Calculated properties

ordered MoS<sub>1.4</sub>Se<sub>0.2</sub>Te<sub>0.4</sub>, I incorporated on the Te sublattice (I<sub>Te</sub>) (site 2 of 2) in a sheet, 25% I doping by r2SCAN → total spin magnetic moment of the cell 1 μ_B, max. atomic spin moment m<sub>s</sub> 0.418 μ_B
ordered Hf<sub>0.5</sub>Ti<sub>1.5</sub>CN in P4mm, vanadium incorporated on the Ti sublattice (site 1 of 3), sublattice concentration 1/12 by r2SCAN (remark: doubtful) → energy of substitution 1.48 eV
ScRh<sub>2</sub>Si(100) surface in I4/mmm, 8.2 Å thick layer by r2SCAN → ⟨d<sub>NN</sub>⟩ 2.562 Å, distance between the top and bottom atomic planes of the slab 6.839 Å, separation of the closest pair of atoms 2.525 Å
TiMo3STe7 in Pm by TASK → average DOS within approximately ±0.4 eV of the Fermi level 0.437 states/eV per atom